Simulation summary

| compound | system | theory | remark | electron affinity (from the bulk band edge, mean of both faces) [eV] |
|---|---|---|---|---|
| a free-standing (111) film of 5 cation layers cut from monoclinic (P21/c) ZrO2 | with 1 HCl taken up on each face per 49 Å² cell | one-shot HSE06 on r2SCAN+rVV10 orbitals and geometries | not checked against measurements; sensitive to the arrangement of H; the k-mesh can miss a band edge | 3.49 |
| unsupported 2-cation-layer HfO2 (-111) slab cleaved from the monoclinic P21/c phase | 4 O per face in a 44 Å² surface unit cell, each replaced with 2 F | HSE06 on r2SCAN+rVV10 geometries | not checked against measurements; it may have no barrier to the lower form; only metastable; the k-mesh can miss a band edge | 5.34 |